Crystal, Symmetry, Functional, Refractive index in the long-wavelength limit, Clamped-ion dielectric permittivity ε(∞), Index of refraction at 589 nm, Birefringence Δn at long wavelengths, Birefringence (λ = 589 nm), Abbe number
monoclinic C7H7AgO3S, P21/c, r²SCAN+rVV10 shifted to the HSE06 gap, 1.77, 3.12, 1.80, 0.205, 0.229, 33